DFT results

## pristine monoclinic HfO$_2$(001), surface O atom (bonded to 2 Hf, and to Hf of the adsorbate; level with the adsorbate-free surface's top heavy atom; one of 2 alike) beside intact adsorbed Hf(NMe2)4, coverage = 0.95/nm2
PBEsol ΔSCF on r²SCAN+rVV10 geometries results
remark: its lab check passed, but had no case like this; the surface is metastable, as it has a lower form; partly dissociated, with a bond stretched by over 18%; includes a rearrangement of the slab
binding energy E$_b$ of the oxygen 1s level with respect to the vacuum level of the surface without adsorbates (calibrated to one measured line): 535.75 eV
O 1s binding energy shift relative to the substrate peak: -0.43 eV

## α-cristobalite SiO$_2$(101) slab with single (Q3) silanols at a coverage of 4.9 nm⁻², surface O atom (bonded to H and Si, and to Sr of the adsorbate; 0.1 Å above the adsorbate-free surface's top heavy atom) beside intact adsorbed Sr(C5Me5)2, coverage = 0.61/nm2
PBEsol ΔSCF on r²SCAN+rVV10 geometries results
remark: its lab check passed, but had no case like this; at best metastable, as a reacted form is lower
binding energy E$_b$ of the oxygen 1s level with respect to the vacuum level of the surface without adsorbates (calibrated to one measured line): 538.50 eV
O 1s binding energy shift relative to the substrate peak: 0.56 eV